First-principles data

| Compound | Space group | Case | Method | Remark | Result |
|---|---|---|---|---|---|
| Ca2Mg5Y (100) | I4/mmm, no. 139 | film thickness 8.0 Å | DFT-LDA | - | vacuum work function 3.5 eV |
| AuC2Nb4Si (11-20) | P-6m2, no. 187 | film thickness 7.9 Å | r2SCAN meta-GGA | - | surface energy per unit area 2.4 J m-2 |
| ClHNiO (11-20) | P63mc, no. 186 | film thickness 8.3 Å | HISS | - | largest atomic spin magnetic moment 1.754 μ_B |
| IrMoSi | Pnma, no. 62 | - | r2SCAN meta-GGA | - | average DOS within approximately ±0.4 eV of the Fermi level 0.671 states/eV per atom |
| dimagnesium iron hexahydride | Fm-3m, no. 225 | neutral vacancy on the Fe sublattice (V_Fe), calculated in a cell of 36 atoms | mBJ | - | total spin moment ms of the cell 2 μ_B; largest atomic spin magnetic moment 0.166 μ_B |
| AsCuLiNa | Ama2, no. 40 | - | HSE06 hybrid DFT | doubtful: it includes the strain energy of another functional's geometry | Na2CuAs–Li2CuAs mixing energy (Cmcm endmembers as reference) 37.90 meV per atom |
| Y3CuSiSe7 | P63 | neutral Y vacancy, 24-atom cell, from the pure elements | r2SCAN meta-GGA | - | defect formation enthalpy ΔHf 7.8 eV |
| Co2NbP2Ta | Pmn21, no. 31 | - | SOGGA11 | - | volume 13 Å³ per atom |
| Cs2F6NaTi | Fm-3m, no. 225 | neutral vacancy on the Cs sublattice (V_Cs), relative to the pure elements, supercell of 30 atoms | r2SCAN meta-GGA | doubtful: it includes the strain energy of another functional's geometry | defect formation enthalpy ΔHf 1.4 eV |
| copper(II) metavanadate (110) | P-1, no. 2 | film thickness 12.8 Å | WC | doubtful: it includes the strain energy of another functional's geometry | surface energy per unit area 0.8 J m-2 |
| Ge7Sn5 | P-4m2, no. 115 | B on the Ge site (B_Ge) (site 4 of 4), sublattice concentration 1/14 | r2SCAN+SOC | doubtful: it includes the strain energy of another functional's geometry | substitution energy E_sub 1.0 eV |
| CdMgO8Si2Zn2 | Pm, no. 6 | - | r2SCAN meta-GGA | - | electron effective mass 0.34 mₑ |
| AgLaOSe (100) | P4/nmm, no. 129 | film thickness 8.2 Å | r2SCAN+D4 | - | valence band maximum below the vacuum level 3.8 eV |
| Al2AsP (100) | Pca21, no. 29 | film thickness 3.4 Å | sX-LDA | - | valence band maximum below the vacuum level 6.2 eV |
| N6OP4 (010) | Pnnm, no. 58 | film thickness 3.4 Å | TASK | - | valence band maximum below the vacuum level 6.1 eV |
| MoS6SnW | - | neutral Sn-on-S antisite defect (Sn_S) (next to 2 Mo and 1 W) in a sheet, calculated in a cell of 27 atoms | LAK | doubtful | vacuum work function 5.2 eV |